Calculated properties

| crystal | symmetry | case | method | result | observed |
|---|---|---|---|---|---|
| Bi4O7 | No. 20 | no spin | DFT (r2SCAN) | density 9.21 g/cm³; cohesive energy 3.80 eV/atom | - |
| GaCa2Se4 | No. 14 | - | r2SCAN+rVV10 | density 4.44 g/cm³; energy above competing phases 86 meV/atom; cohesive energy 4.11 eV/atom | - |
| HfCaSb2 | No. 166 | - | DFT (PBEsol) | density 7.14 g/cm³; energy above competing phases 31 meV/atom; states at Fermi level 0.23 per eV per atom | - |
| ZrY15Si16 | No. 35 | - | DFT (r2SCAN) | density 4.54 g/cm³; energy above competing phases 12 meV/atom; cohesive energy 5.34 eV/atom; states at Fermi level 0.43 per eV per atom | - |
| Nb6Zr30C35Br | No. 8 | no spin | DFT (r2SCAN) | density 6.77 g/cm³; cohesive energy 7.55 eV/atom; states at Fermi level 0.186 per eV per atom | - |
| AlY3S6 | No. 36 | - | r2SCAN+rVV10 | density 3.57 g/cm³; energy above competing phases -2 meV/atom; cohesive energy 5.67 eV/atom | - |
| VSn3Ag8Te4S8 | No. 42 | - | r2SCAN+rVV10 | density 5.41 g/cm³; energy above competing phases 118 meV/atom; cohesive energy 3.41 eV/atom | - |
| Al3Mn | No. 62 | no spin | DFT (r2SCAN) | density 3.89 g/cm³; cohesive energy 3.58 eV/atom; states at Fermi level 0.134 per eV per atom | Al3Mn (phase not stated): density 3.896 g/cm³ (X-ray) |
| Al4La3 | No. 71 | - | DFT (r2SCAN) | density 4.41 g/cm³; energy above competing phases 49 meV/atom; cohesive energy 4.19 eV/atom; states at Fermi level 0.61 per eV per atom | - |
| HfZrN2 | R-3m | - | DFT (PBEsol) | density 10.65 g/cm³; energy above competing phases 28 meV/atom; states at Fermi level 0.31 per eV per atom | - |
| K2C2O4 | Pbam | - | r2SCAN+rVV10 | density 2.50 g/cm³; energy above competing phases 33 meV/atom; cohesive energy 5.28 eV/atom | - |
| ErPt7 | Fm-3m | - | DFT (r2SCAN) | density 19.81 g/cm³; energy above competing phases 21 meV/atom; states at Fermi level 1.09 per eV per atom | - |
| Pt2Cr | No. 123 | - | DFT (r2SCAN) | density 16.72 g/cm³; energy above competing phases 14 meV/atom; cohesive energy 5.35 eV/atom; states at Fermi level 0.95 per eV per atom | - |
| Fe15Ge8O36 | No. 2 | - | r2SCAN+U | density 5.00 g/cm³; energy above competing phases 19 meV/atom | - |
| Li2CdGeS4 | Pmn21 | - | r2SCAN+rVV10 | density 3.24 g/cm³; energy above competing phases -11 meV/atom; cohesive energy 3.61 eV/atom | - |
| Al2NbTi3C2 | No. 166 | no spin | DFT (r2SCAN) | density 4.63 g/cm³; cohesive energy 6.05 eV/atom; states at Fermi level 0.446 per eV per atom | - |
| CuZn8Be8Ge16N32 | P2 | no spin | DFT (r2SCAN) | density 5.59 g/cm³; cohesive energy 4.43 eV/atom; states at Fermi level 0.047 per eV per atom | - |
| MgPb2O5 | No. 63 | - | DFT (r2SCAN) | density 7.40 g/cm³; energy above competing phases 48 meV/atom; cohesive energy 4.13 eV/atom | - |
| GaZnAgS3 | No. 8 | - | DFT (r2SCAN) | density 4.49 g/cm³; energy above competing phases 22 meV/atom; cohesive energy 3.39 eV/atom | - |
| Sn15Pt16Mg32Na | No. 42 | - | DFT (PBEsol) | density 7.64 g/cm³; energy above competing phases 26 meV/atom; states at Fermi level 0.18 per eV per atom | - |
| Pd2Se3 | No. 59 | - | r2SCAN+rVV10 | density 6.30 g/cm³; energy above competing phases 35 meV/atom; cohesive energy 3.69 eV/atom | - |
| AlPtAc | No. 198 | - | DFT (r2SCAN) | density 9.70 g/cm³; energy above competing phases -47 meV/atom; cohesive energy 5.38 eV/atom; states at Fermi level 0.33 per eV per atom | - |
| Zr3Ge | No. 86 | - | DFT (r2SCAN) | density 6.81 g/cm³; energy above competing phases 8 meV/atom; cohesive energy 5.83 eV/atom; states at Fermi level 0.99 per eV per atom | - |
| GaCaGe | No. 194 | - | DFT (r2SCAN) | density 4.56 g/cm³; energy above competing phases -22 meV/atom; cohesive energy 3.55 eV/atom; states at Fermi level 0.24 per eV per atom | - |